We ran r²SCAN on Ga at the fcc Al Σ9 (221)[1-10] symmetric tilt GB (one solute atom per 0.96 nm²) (remark: this method missed its lab check) and found that its segregation energy at the most stable site, relative to a substitutional site in bulk Al (negative = favorable segregation) is -0.22 eV.